DFT results

VRh₅In₄ (P4/mmm, No. 123) | r2SCAN meta-GGA | V 3d orbital occupancy per atom 3.7 | occupied V 3d band center relative to the Fermi level -2.41 eV | Rh 4d orbital occupancy per atom 8.5 | occupied Rh 4d band center relative to the Fermi level -2.68 eV | In 5s orbital occupancy per atom 1.0 | occupied In 5s band center relative to the Fermi level -6.95 eV
RbAgUS₃ (Cmcm, No. 63) | r2SCAN+rVV10 | Rb 4p orbital occupancy per atom 6.0 | rubidium 4p band centre (filled states only, valence band top at zero) -11.31 eV | Ag 4d orbital occupancy per atom 9.7 | silver 4d band centre (filled states only, valence band top at zero) -4.68 eV | U 6d orbital occupancy per atom 2.4 | U 5f orbital occupancy per atom 2.9
ScZrRuZn (P4mm, No. 99) | r2SCAN meta-GGA | Zn 3d orbital occupancy per atom 9.9 | occupied Zn 3d band center relative to the Fermi level -7.19 eV
TmTe₃ (Cmcm, No. 63) | r2SCAN+rVV10 | Tm 5d orbital occupancy per atom 2.0 | Te 5s orbital occupancy per atom 1.8 | occupied Te 5s band center relative to the Fermi level -11.25 eV | Te 5p orbital occupancy per atom 4.3 | occupied Te 5p band center relative to the Fermi level -2.90 eV
Pt₁₂AgIn₃ (P4/mmm, No. 123) | r2SCAN meta-GGA | In 5p orbital occupancy per atom 2.1 | occupied In 5p band center relative to the Fermi level -4.79 eV
C12H20N6O2 (P-1) | r2SCAN+rVV10 | C 2p orbital occupancy per atom 2.7 | carbon 2p band centre (filled states only, valence band top at zero) -5.14 eV | H 1s orbital occupancy per atom 0.7 | hydrogen 1s band centre (filled states only, valence band top at zero) -5.25 eV | O 2p orbital occupancy per atom 4.7 | oxygen 2p band centre (filled states only, valence band top at zero) -3.41 eV
YZn₁₁Si (C2/m, No. 12) | r2SCAN meta-GGA | Y 4d orbital occupancy per atom 3.1 | occupied Y 4d band center relative to the Fermi level -2.50 eV | Zn 3d orbital occupancy per atom 10 | occupied Zn 3d band center relative to the Fermi level -8.05 eV | Si 3p orbital occupancy per atom 3.9 | occupied Si 3p band center relative to the Fermi level -4.56 eV
CuAg4Au5 (P4/mmm) | r2SCAN meta-GGA | Cu 3d orbital occupancy per atom 9.8 | occupied Cu 3d band center relative to the Fermi level -2.52 eV | Ag 4d orbital occupancy per atom 9.9 | occupied Ag 4d band center relative to the Fermi level -4.66 eV | Au 5d orbital occupancy per atom 9.8 | occupied Au 5d band center relative to the Fermi level -4.47 eV